Simulation summary

SrLaSi4 in P2/c / LDA / E_f -0.59 eV per atom